r²SCAN gives RhCoSb2 in P-3m1, #164 (remark: With all its spins parallel, the crystal lies 6.3 meV per spin above this order in r2SCAN, which is far less than in the model. So its spins don't follow the model, and none of these values can be relied on) an average spin moment per Co atom including induced moments of 0.48 μB. r2SCAN+rVV10 predicts that ScBiSe3 in R3m, #160 has an elastic constant C11 of 91.0 GPa, an elastic constant C12 of 26.8 GPa, an elastic constant C13 of 16.3 GPa, an elastic constant C33 of 46.5 GPa, an elastic constant C44 of 15.1 GPa and an elastic constant C14 of -5.6 GPa. r2SCAN+rVV10 shifted to the HSE06 gap gives SmCsGeSe4 in P2_12_12_1, #19 (remark: 4f levels left out) a theoretical E_onset − Eg of 0.18 eV, a direct absorption edge (α = 10 μm⁻¹) of 3.18 eV, an α at 589 nm (direct transitions only) of 0.00 per μm and an ideal PCE at 0.5 μm absorber thickness (direct transitions only) of 7.7 %. r2SCAN+U predicts that NaAgFeF6 in P42nm has an electron band mass of 2.60 m_0.